At the DFT (PBEsol) level, ordered Ta₀.₅Nb₀.₅C (P3m1, #156) shows a density of electronic states g(E) within roughly 0.4 eV on either side of the Fermi level of 0.423 states/eV per atom.

According to DFT (PBE), B₂AlSb₃ (P3m1, #156) has a density of electronic states g(E) within roughly 0.4 eV on either side of the Fermi level of 0.090 states/eV per atom.